First-principles data

CsLiNpO3 (Cmcm) by r2SCAN+U => electrons per atom (filled shells, Cs 5p) 5.9, band centre from the valence band top (filled shells, Cs 5p) -8.87 eV, electrons per atom (filled shells, Np 6d) 1.5, band centre from the valence band top (filled shells, Np 6d) -3.88 eV, electrons per atom (filled shells, Np 5f) 3.8, band centre from the valence band top (filled shells, Np 5f) -1.11 eV
ordered Hf₀.₂Zr₀.₈N (I4/m) by r2SCAN meta-GGA => states at the Fermi level 0.32 per eV per atom
Tl2CuGeBr5 (Cmc21) by r2SCAN+rVV10 => formation energy -0.69 eV/atom
Hf₄CoCuAs₂ (Pm) by r2SCAN meta-GGA => field gradient Vzz (Co) -5.81 ×10²¹ V/m², field gradient's asymmetry (Co) 0.17, quadrupole coupling size (Co) 59.0 MHz, highest NQR line (Co) 12.6 MHz, field gradient Vzz (Cu) -4.06 ×10²¹ V/m², field gradient's asymmetry (Cu) 0.80
Ni4GeB (C2/c) by r2SCAN meta-GGA (remark: elastically unstable) => elastic constant (C46) 36.5 GPa
La₃Rh₂Zn₂Si₄ (Immm) by r2SCAN meta-GGA => hydrostatic bulk modulus 104 GPa
TiNiRuGa (F-43m) by r2SCAN meta-GGA => magnetisation 0.18 T, spin polarisation at Fermi level 20 %
Sr₂MgRh₃As₄ (P-4m2) by r2SCAN meta-GGA => width of hyperbolic range 0.00 eV, mean interband ε2 from 800 to 2500 nm 29
TlNpF5 (Immm) by HSE06 hybrid DFT => computed band gap 4.02 eV
Ce₆Mg₂₃P (Fm-3m) by r2SCAN meta-GGA => elastic constant (C11) 64.3 GPa, elastic constant (C12) 27.8 GPa, elastic constant (C44) 31.7 GPa
RbNa₂TlI₄ (P2/m) by r2SCAN+rVV10 shifted to the HSE06 gap => refractive index at long wavelengths 1.96, electronic permittivity 3.82, refractive index at 589 nm 2.03, birefringence at long wavelengths 0.048, birefringence at 589 nm 0.059, Abbe number 17
Ni₁₃Pt₂ (P-1) by r2SCAN meta-GGA => mean Bader basin volume (Ni) 10.8 Å³, mean Bader basin volume (Pt) 17.5 Å³
ordered Na₀.₅Li₀.₅ZnCl₃ (C2/c) by r2SCAN+rVV10 shifted to the HSE06 gap => onset of direct absorption at 1 per μm 5.70 eV, computed onset above band gap 0.10 eV, onset of direct absorption at 10 per μm 6.48 eV, direct absorption at 589 nm 0.00 per μm, efficiency of an ideal solar cell 0.5 μm thick by direct absorption 0.0 %
ordered Hf₀.₅Zr₀.₅O₂ (I4₁md) by r2SCAN shifted to the HSE06 gap => refractive index at 589 nm (across c) 2.20, refractive index at 589 nm (along c) 2.10
RbPuSnS₃ (P2₁/m) by r2SCAN+rVV10 => sizes of spin moments (with spin-orbit coupling, Pu) 4.52 μB, net spin moment (with spin-orbit coupling) 4.84 μB per formula unit
Zn₂InAs₂ (P-3m1) by r2SCAN meta-GGA => states at the Fermi level per eV per atom of its element (Zn 3d) 0.007, states at the Fermi level per eV per atom of its element (In 5s) 0.37, states at the Fermi level per eV per atom of its element (In 5p) 0.058, states at the Fermi level per eV per atom of its element (As 4s) 0.013, states at the Fermi level per eV per atom of its element (As 4p) 0.25